Calculated properties

## MgSnN₂ (Pbam, orthorhombic), wavelength: 470, thickness: 500, diameter: 20, bias: 1.2, gap: HSE06, bands: semilocal
a photodiode's simulation (drift-diffusion, with HSE06's gap and AMSET on r²SCAN's bands) results
photodetector bandwidth: 27.90 GHz
QE at 470 nm: 97 %
bandwidth-efficiency product: 27.13 GHz
photocurrent density at saturation: 5482.3 A/cm²